compound, case, functional, remark, highest harmonic wavenumber of H [cm-1], Bader charge of H [e]
an O vacancy holding one H in amorphous Ga2O3, "charge -1, with H bonded to Ga at 1.56 Å, Ga at 2.04 Å, and 2.55 Å from the nearest O", r²SCAN, a learned potential made the glass; this method's wavenumbers just missed their lab check, 1927, -0.41
H interstitial in 3:1:1 (In:Ga:Zn) amorphous In-Ga-Zn oxide, "In-bound H in charge state -1, bond length 1.79 Å, min. H···O separation 2.86 Å", r²SCAN, a learned potential made the glass; this method's wavenumbers just missed their lab check, 1532, -0.42
H interstitial in 2:3:1 (In:Ga:Zn) amorphous In-Ga-Zn oxide, "In-bound H in charge state -1, bond length 1.77 Å, min. H···O separation 2.57 Å", r²SCAN, a learned potential made the glass; this method's wavenumbers just missed their lab check, 1608, -0.42
H interstitial defect in a low-density amorphous InGaZnO4 network (4.75 g cm⁻³), "Ga-bound H in charge state -1, bond length 1.54 Å, min. H···O separation 2.73 Å", r²SCAN, a learned potential made the glass; this method's wavenumbers just missed their lab check, 2009, -0.35
H_O in a-InHfO (In:Hf = 5:1), "q = +1, H bound to 3 In at 1.86/2.33/2.42 Å, closest H···O contact 2.52 Å", r²SCAN, a learned potential made the glass; this method's wavenumbers just missed their lab check, 1372, -0.48
an O vacancy holding one H in amorphous In-Ga-Zn oxide (In:Ga:Zn = 2:1:1), "charge -1, with H bonded to Zn at 1.61 Å, Zn at 2.12 Å, In at 2.26 Å, and 2.52 Å from the nearest O", r²SCAN, a learned potential made the glass; this method's wavenumbers just missed their lab check, 1621, -0.46
H interstitial in 5:1:6 (In:Ga:Zn) amorphous In-Ga-Zn oxide, "charge: -1, H–Zn bonds: 1.75 Å and 1.80 Å, nearest O to H: 2.55 Å", r²SCAN, a learned potential made the glass; this method's wavenumbers just missed their lab check, 1153, -0.46
"hydrogen interstitial defect in a-In-Ga-O, In/Ga = 1/2", "H bound to Ga/In at 1.71/1.88 Å, q = -1, no O closer to H than the one at 2.49 Å", r²SCAN, a learned potential made the glass; this method's wavenumbers just missed their lab check, 1606, -0.44
"hydrogen-occupied oxygen vacancy (one H) in a-In-Ga-Zn-O, metal atomic ratio In:Ga:Zn = 1:2:1", "charge: +1, H–Zn bonds: 1.70 Å and 1.71 Å, nearest O to H: 2.87 Å", r²SCAN, a learned potential made the glass; this method's wavenumbers just missed their lab check, 1450, -0.45
interstitial H in amorphous In-Ga-Zn oxide (In:Ga:Zn = 1:3:6), "charge -1, with H bonded to Ga at 1.60 Å, Zn at 1.96 Å, Zn at 2.06 Å, and 2.53 Å from the nearest O", r²SCAN, a learned potential made the glass; this method's wavenumbers just missed their lab check, 1754, -0.44
"hydrogen interstitial defect in a-In-Ga-O, In/Ga = 2/1", "Ga-bound H in charge state -1, bond length 1.53 Å, min. H···O separation 2.59 Å", r²SCAN, a learned potential made the glass; this method's wavenumbers just missed their lab check, 2013, -0.37
"hydrogen-occupied oxygen vacancy (one H) in a-In-Ga-Zn-O, metal atomic ratio In:Ga:Zn = 10:1:1", "charge: +1, H–In bonds: 1.90 Å and 2.25 Å, nearest O to H: 2.71 Å", r²SCAN, a learned potential made the glass; this method's wavenumbers just missed their lab check, 1221, -0.47
H_O in a-GaZnO (Ga:Zn = 2:1), "H bound to Zn/Ga at 1.69/1.75 Å, q = -1, no O closer to H than the one at 2.48 Å", r²SCAN, a learned potential made the glass; this method's wavenumbers just missed their lab check, 1558, -0.49
an O vacancy holding one H in amorphous In-Ga-Zn oxide (In:Ga:Zn = 5:1:3), "charge -1, with H bonded to Zn at 1.67 Å, In at 2.11 Å, and 2.63 Å from the nearest O", r²SCAN, a learned potential made the glass; this method's wavenumbers just missed their lab check, 1375, -0.47
"hydrogen interstitial defect in a-In-Zn-O, In/Zn = 2/1", "charge: -1, H–Zn bonds: 1.61 Å and 1.74 Å, nearest O to H: 2.57 Å", r²SCAN, a learned potential made the glass; this method's wavenumbers just missed their lab check, 1590, -0.41
"hydrogen interstitial defect in a-Ga-Zn-O, Ga/Zn = 1/5", "q = -1, H bound to 3 Zn at 1.62/1.75/2.23 Å, closest H···O contact 2.64 Å", r²SCAN, a learned potential made the glass; this method's wavenumbers just missed their lab check, 1616, -0.43
interstitial hydrogen in amorphous In2O3, "charge: -1, H–In bonds: 1.90 Å and 1.96 Å, nearest O to H: 2.46 Å", r²SCAN, a learned potential made the glass; this method's wavenumbers just missed their lab check, 1290, -0.42
"hydrogen-occupied oxygen vacancy (one H) in a-In-Ga-Zn-O, metal atomic ratio In:Ga:Zn = 3:2:1", "H bound to Ga/In at 1.63/2.02 Å, q = +1, no O closer to H than the one at 2.68 Å", r²SCAN, a learned potential made the glass; this method's wavenumbers just missed their lab check, 1703, -0.47
"hydrogen interstitial defect in a-In-Ga-O, In/Ga = 1/5", "H bound to Ga/In at 1.57/2.08 Å, q = -1, no O closer to H than the one at 2.54 Å", r²SCAN, a learned potential made the glass; this method's wavenumbers just missed their lab check, 1874, -0.42
H_O in a-GaZnO (Ga:Zn = 5:1), "H bound to Ga/Zn at 1.55/2.23 Å, q = -1, no O closer to H than the one at 2.40 Å", r²SCAN, a learned potential made the glass; this method's wavenumbers just missed their lab check, 1935, -0.41
an O vacancy holding one H in amorphous In-Sn oxide (In:Sn = 9:1), "charge +1, with H bonded to In at 1.94 Å, In at 1.96 Å, and 2.61 Å from the nearest O", r²SCAN, a learned potential made the glass; this method's wavenumbers just missed their lab check, 1415, -0.50
"hydrogen interstitial defect in a-In-Ga-O, In/Ga = 1/1", "H bound to Ga/In at 1.60/1.92 Å, q = -1, no O closer to H than the one at 2.37 Å", r²SCAN, a learned potential made the glass; this method's wavenumbers just missed their lab check, 2008, -0.49
"hydrogen interstitial defect in a-Ga-Zn-O, Ga/Zn = 1/2", "charge: -1, H–Zn bonds: 1.64 Å and 1.70 Å, nearest O to H: 2.65 Å", r²SCAN, a learned potential made the glass; this method's wavenumbers just missed their lab check, 1593, -0.42
H_O in a-InZnO (In:Zn = 1:5), "charge: +1, H–Zn bonds: 1.66 Å and 1.81 Å, nearest O to H: 2.73 Å", r²SCAN, a learned potential made the glass; this method's wavenumbers just missed their lab check, 1448, -0.45